DFT results

* AuSnSb [P3m1], neutral Sn-on-Sb antisite, 27-atom cell, from the pure elements: HSE06 (remark: doubtful: it includes the strain energy of another functional's geometry) formation enthalpy -0.1 eV
* Ni3C [P6322], neutral C-on-Ni antisite, 24-atom cell, Ni-rich: HSE06 (remark: doubtful: it includes the strain energy of another functional's geometry) formation enthalpy 2.5 eV
* CaIrO3-type NaNiF3, neutral fluorine vacancy (site 2 of 2), relative to the pure elements, supercell of 30 atoms: PBEsol (remark: not the ground state; doubtful: the cell isn't fully relaxed) formation enthalpy 4.0 eV
* TaMo3Se7Te [No. 8], neutral selenium vacancy (site 3 of 7), relative to the pure elements, supercell of 24 atoms: HSE06 (remark: doubtful: it includes the strain energy of another functional's geometry) formation enthalpy 3.0 eV
* Sr2Sb2O2S3 [C2/m], neutral Sb interstitial, 27-atom cell, from the pure elements: HSE06 formation enthalpy 3.2 eV
* AuAsTe4 [C2/m], neutral Te interstitial, 36-atom cell, from the pure elements: MACE-MPA-0 (machine-learned potential) formation enthalpy 1.6 eV
* Sr2BiF2 [No. 139], neutral bismuth vacancy, relative to the pure elements, supercell of 25 atoms: OFR2 (remark: doubtful: it includes the strain energy of another functional's geometry) formation enthalpy 1.3 eV
* WPtNi2 [No. 119], neutral nickel-on-platinum antisite, relative to the pure elements, supercell of 36 atoms: PET-OMat-S (machine-learned potential) formation enthalpy 0.6 eV
* Ge4SiC [I-4m2], neutral Si-on-Ge antisite (next to 2 Ge and 2 Si), 30-atom cell, from the pure elements: PBEsol formation enthalpy -0.1 eV
* CeNi2Al3 [No. 191], neutral cerium vacancy, relative to the pure elements, supercell of 36 atoms: r2SCAN formation enthalpy 4.9 eV
* Mg4Pt5Al [No. 123], neutral platinum-on-magnesium antisite (site 1 of 2), relative to the pure elements, supercell of 40 atoms: PBEsol formation enthalpy 1.5 eV
* rutile HfO2 [No. 136], neutral hafnium vacancy, Hf-rich case, periodic cell with 24 atoms: PBEsol (remark: doubtful: two programs disagree under PBEsol) formation enthalpy 17.7 eV
* BaPdSbO6 [P312], neutral H interstitial, 27-atom cell, from the pure elements: TM (remark: doubtful: it includes the strain energy of another functional's geometry) formation enthalpy -1.9 eV
* CaC6 [No. 194], neutral carbon vacancy, Ca-rich case, periodic cell with 42 atoms: PBEsol formation enthalpy 3.8 eV
* MnPt3Sb8 [No. 148], neutral antimony vacancy (next to 3 Pt and 1 Sb), relative to the pure elements, supercell of 24 atoms: PBEsol (remark: not the ground state) formation enthalpy 2.8 eV
* HfZr2SnSe8 [No. 164], neutral hafnium vacancy, relative to the pure elements, supercell of 48 atoms: LDA (remark: doubtful: it includes the strain energy of another functional's geometry) formation enthalpy 6.4 eV